DFT results

an O vacancy with added H near the interface of SiO2 on the polar faces of GaN, 0.7 Å into the amorphous SiO2 from interface 1, the Ga face, (0001), of GaN against SiO2 | HSE06 (remark: one site in one model; the passivant doesn't stay bonded at the defect; not checked against measurements) | binding energy (positive if bound) relative to interstitial H 3.9 Å into the amorphous SiO2 (Fermi level at the VBM of GaN) -1.37 eV